O vacancy with added Cl near the interface of orthorhombic Hf0.5Zr0.5O2(100) on amorphous SiO2, 0.3 Å into the orthorhombic Hf0.5Zr0.5O2 from interface 1 by TASK (remark: one site in one model; shallow levels aren't counted; includes a wider rearrangement of the stack) -> stable charge with the Fermi level at the VBM of orthorhombic Hf0.5Zr0.5O2 3 e, stable charge with the Fermi level at the CBM of orthorhombic Hf0.5Zr0.5O2 -1 e